polar orthorhombic (Pca21) Hf0.75Zr0.25O2 with Ca on 6.25% of the cation sites and compensating vacancies on 3.12% of the O sites (stress-free, one quasi-random Hf23Zr7Ca2O62 cell, single domain, axis 1 the long one and 3 along the polarization as counted from fluorite) was studied in r2SCAN meta-GGA (remark: not checked against measurements), where its piezoelectric constant d33 equals -1.3 pm/V, its piezoelectric constant d31 equals -2.1 pm/V, its piezoelectric constant d32 equals -2.7 pm/V, its piezoelectric constant d15 equals -2.8 pm/V, its piezoelectric constant d24 equals 6.4 pm/V and its piezoelectric constant d33,f of a clamped film (along c) equals -2.78 pm/V.
Within rev-vdW-DF2, surface decomposition of MoO2(acac)2* to MoO(acac)2* + O* on Mo(110) bearing 24.0 B adatoms per nm² (1.75 nm² cell, acac: acetylacetonate) (remark: this method missed its lab check on clean surfaces' barriers; a ligand has nearly left the adsorbed molecule; the barrier may be too high, as the path starts above the reactants' lowest state; the search may have missed a lower arrangement of the layer) is found to have an activation barrier from the adsorbed reactant of 1.40 eV.
the reaction SiH3Cl* → SiH3* + Cl* on Si-terminated PtSi(011) (axes b < a < c) precovered with 3.8 CH3 per nm² (1.58 nm² cell) was studied in harmonic transition-state theory on optB88-vdW//rev-vdW-DF2 (remark: the same calculation in rev-vdW-DF2 missed its lab check on clean surfaces' barriers), where its log10 of the forward rate constant in s⁻¹ (200 °C) equals 5.7, its log10 of the forward rate constant in s⁻¹ (300 °C) equals 6.7, its log10 of the forward rate constant in s⁻¹ (400 °C) equals 7.5, its log10 of the backward rate constant in s⁻¹ (300 °C, per site at unit coverages) equals -4.3 and its log10 of the reaction probability per collision from the gas (300 °C, if the layer doesn't block it) equals -4.5.
Within optB88-vdW on rev-vdW-DF2 geometries, an ordered monolayer of the alcohol C18H38O (R-OH → RO* + H*, R = octadecyl, H* on a surface anion) on bare (100) surface of MgO (4.55 × 10¹⁴ molecules/cm², 2 per cell) (remark: this kind of calculation missed its lab check; such changes were mostly too negative; protons moved, so the layer isn't quite the equation's product) is found to have a change in work function on coating (the step in the vacuum level, with no band bending) of 0.01 eV.
The reaction GeH3SiH3(g) + H* → GeH3* + SiH4(g) (exchange with a surface group; the molecule's Ge atom gives one of its own H atoms to the leaving group, and takes the surface's) at a surface Si atom on hydrogen-terminated Si(111) surface (periodic cell with a 1.15 nm² cross section) was studied in RPBE//r²SCAN+rVV10 (remark: not checked against measurements), where its adsorption energy before reaction (negative if bound) equals 0.12 eV, its reaction energy (from the separated reactants to the separated products) equals -0.05 eV, its reaction energy (from the separated reactants to the adsorbed products, before desorption) equals 0.04 eV and its desorption energy of the gaseous product equals -0.09 eV.
An H on metal at an O vacancy holding two H (charge +2) in amorphous InGaO_x (In/Ga = 1/1) was studied in LAK on r²SCAN geometries (remark: such values missed their lab check, which had only other elements; a learned potential made the glass; some sites aren't minima in HSE06), where its size of the quadrupole coupling C_Q of ²H (mean over 8 sites) equals 0.075 MHz, its size of the quadrupole coupling C_Q of ²H (lowest of 8 sites) equals 0.062 MHz, its size of the quadrupole coupling C_Q of ²H (highest of 8 sites) equals 0.086 MHz and its scatter (1σ) of the size of the quadrupole coupling C_Q of ²H (over 8 sites) equals 0.009 MHz.
substitutional F on the O site in amorphous In-Zn-O (In:Zn = 5:1) (n-type limit (E_F at the CBM), chemical potentials set by ½F2 and ½O2, original first shell of the O site: Zn at 2.07 Å, In at 2.16, 2.19 and 2.33 Å) was studied in HSE06 hybrid DFT (remark: a learned potential made the glass; not checked against measurements; one site in one model; includes a lasting rearrangement of the glass), where its formation energy (charge +1) equals -1.62 eV.
the gas-phase oxidative addition Ir(acac)(cod) + N2H4 → Ir(acac)(NH2)2(cod) (acac: acetylacetonate, cod: 1,5-cyclooctadiene) was studied in transition-state theory with Eckart tunneling on r²SCAN-D4//ωB97X-D3(BJ) (remark: the same calculation in ωB97M-V missed its lab check on rates; spin-contaminated; may be far slower at low pressure), where its log10 of the rate constant in cm³ molecule⁻¹ s⁻¹ (100 °C, high-pressure limit) equals -34.0, its log10 of the rate constant in cm³ molecule⁻¹ s⁻¹ (200 °C, high-pressure limit) equals -30.0, its log10 of the rate constant in cm³ molecule⁻¹ s⁻¹ (300 °C, high-pressure limit) equals -27.3 and its log10 of the rate constant in cm³ molecule⁻¹ s⁻¹ (400 °C, high-pressure limit) equals -25.3.